Computed values

compound, symmetry, system, theory, result, measured
rock-salt titanium nitride, Fm3̄m, +1.2% [001]/[110] shear strain, DFT-PBEsol, density of states N(E) averaged over approximately E_F ± 0.2 eV 0.400 states/eV per atom; average band velocity magnitude at E_F 7.322 10⁵ m/s; direction-averaged Drude plasma frequency 7.920 eV; (ρλ)_avg over directions 5.931 10⁻¹⁶ Ω m²; strain-induced change in total energy 0.750 meV atom⁻¹; tangential stress 2.096 GPa, unstrained TiN (Fm-3m): plasma energy 7 eV
orthorhombic MnMo₃, Cmmm, -, HSE03, density of states N(E) averaged over approximately E_F ± 0.2 eV 0.532 states/eV per atom; spin polarization P close to the Fermi level 12.17 %; largest local spin magnetic moment μ_spin 4.096 μ_B, -
trigonal H₂In₂Sr, P3̄m1, -, DFT-PBEsol, density of states N(E) averaged over approximately E_F ± 0.2 eV 0.055 states/eV per atom; Hill-averaged shear modulus G_H 28.98 GPa; modulus of elasticity (Hill average) 69.97 GPa; elastic modulus C11 101.1 GPa; elastic modulus C12 37.13 GPa; elastic modulus C13 17.26 GPa, -
cubic NiSiTa, F4̄3m, P = 20 GPa, vdW-DF3-opt1, density of states N(E) averaged over approximately E_F ± 0.2 eV 0.693 states/eV per atom; average band velocity magnitude at E_F 4.020 10⁵ m/s, -
tetragonal Nb₂Si, I4/mcm, -, optB86b-vdW, density of states N(E) averaged over approximately E_F ± 0.2 eV 0.700 states/eV per atom, -
RhNiP, F-43m, -, rSCAN, density of states N(E) averaged over approximately E_F ± 0.2 eV 0.519 states/eV per atom; average band velocity magnitude at E_F 4.574 10⁵ m/s, -
trigonal AgBa₂, P3̄m1, -, TPSS, density of states N(E) averaged over approximately E_F ± 0.2 eV 1.020 states/eV per atom; average band velocity magnitude at E_F 3.648 10⁵ m/s, -
orthorhombic Al₂IrPt, Pmmm, -, DFT (LDA), density of states N(E) averaged over approximately E_F ± 0.2 eV 0.251 states/eV per atom; average band velocity magnitude at E_F 8.726 10⁵ m/s, -
Heusler ZrPd2Al, Fm-3m, +1% biaxial strain in the (001) plane, DFT-r2SCAN, density of states N(E) averaged over approximately E_F ± 0.2 eV 0.648 states/eV per atom; average band velocity magnitude at E_F 4.126 10⁵ m/s; strain-induced change in total energy 0.884 meV atom⁻¹; mean in-plane stress (negative in compression) 1.033 GPa, -
orthorhombic IrV, -, -, rev-vdW-DF2, density of states N(E) averaged over approximately E_F ± 0.2 eV 0.601 states/eV per atom; average band velocity magnitude at E_F 2.984 10⁵ m/s, -
tetragonal GeHf₂, I4/mcm, +1.5% [001]/[110] shear strain, AM05, density of states N(E) averaged over approximately E_F ± 0.2 eV 0.386 states/eV per atom, -
trigonal Al₂AsBi₃Ga₂, P3m1, at the lattice parameters of Ga₂Al₂AsSb₃, LAK, density of states N(E) averaged over approximately E_F ± 0.2 eV 0.045 states/eV per atom, -